{"compound": "trigonal ordered Ti1.5Zr0.5CAs", "space_group": "P3m1", "method": "PBEsol+SOC", "near-Fermi-level density of states (DOS, window half-width ≈ 0.2 eV) [states/eV per atom]": 0.668}